First-principles data

Al2InSb3 (Pm, no. 6), In_Al^× (site 1 of 4), relative to the pure elements, supercell of 48 atoms by DFT-PBEsol => energy of formation 0.2 eV